First-principles data

Compound & Space group & Method & Remark & Result \\
\hline
C3 Cr2 Si1 Zr2 & P3m1 & SevenNet-0 (machine-learned potential) & without LO-TO splitting & top zone-centre optical mode 655 1/cm \\
C2 Mo1 Ta1 & P4/mmm & optB88-vdW & - & volume 10.9 Å3/atom \\